{"formula": "hexagonal molybdenum monophosphide(11-20) surface", "sg": "P-6m2, hexagonal", "case": "t_film = 9.6 Å", "xc": "MS2", "DOS within ~0.2 eV of EF [states/eV per atom]": 0.841}
{"formula": "alpha-gold monoselenide", "sg": "C2/m, monoclinic", "case": "2D slab, 2-layer", "xc": "PBE+D3(BJ)", "DOS within ~0.2 eV of EF [states/eV per atom]": 0.161}
{"formula": "orthorhombic ordered PtGe0.5Si0.5(1 0 0) surface", "sg": "Pmn21, orthorhombic", "case": "t_film = 3.6 Å", "xc": "PW91", "remark": "doubtful", "DOS within ~0.2 eV of EF [states/eV per atom]": 0.476}
{"formula": "monoclinic niobium(IV) telluride(0 1 0) surface", "case": "t_film = 7.2 Å", "xc": "DFT (PBEsol)", "DOS within ~0.2 eV of EF [states/eV per atom]": 0.577}
{"formula": "monoclinic TaMoGe2Si2", "sg": "C2/m, monoclinic", "xc": "DFT (PBEsol)", "DOS within ~0.2 eV of EF [states/eV per atom]": 0.282}
{"formula": "orthorhombic ordered Hf0.5Ti0.5Si(0 1 0) surface", "sg": "Pmc21, orthorhombic", "case": "t_film = 10.2 Å", "xc": "DFT (PBEsol)", "DOS within ~0.2 eV of EF [states/eV per atom]": 0.689}
{"formula": "orthorhombic Ti2Al2CN(0 1 0) surface", "sg": "Imm2, orthorhombic", "case": "t_film = 4.2 Å", "xc": "DFT (PBE)", "DOS within ~0.2 eV of EF [states/eV per atom]": 0.647}
{"formula": "tetragonal lanthanum carbide(0 0 1) surface", "sg": "I4/mmm, tetragonal", "case": "t_film = 16.3 Å", "xc": "PBE+D3(BJ)", "DOS within ~0.2 eV of EF [states/eV per atom]": 0.374}
{"formula": "monoclinic metallic silver(1 0 0) surface", "sg": "C2/m, monoclinic", "case": "t_film = 8.8 Å", "xc": "DFT (PBE)", "DOS within ~0.2 eV of EF [states/eV per atom]": 0.332}
{"formula": "rutile-type palladium difluoride(1 0 0) surface", "sg": "P42/mnm, tetragonal", "case": "t_film = 7.2 Å", "xc": "DFT (PBEsol)", "DOS within ~0.2 eV of EF [states/eV per atom]": 0.791}
{"formula": "trigonal MoCrC2", "sg": "P-3m1, trigonal", "xc": "DFT (PBEsol)", "DOS within ~0.2 eV of EF [states/eV per atom]": 0.446, "average band velocity magnitude at EF [10⁵ m/s]": 2.988, "isotropic shear modulus μ (Hill approximation) [GPa]": 242.0, "Young's modulus E in the Hill approximation [GPa]": 592.7, "C11 [GPa]": 578.5, "C12 [GPa]": 204.3}
{"formula": "NiCu3", "sg": "C2/m", "xc": "WC", "DOS within ~0.2 eV of EF [states/eV per atom]": 0.517, "average band velocity magnitude at EF [10⁵ m/s]": 5.063}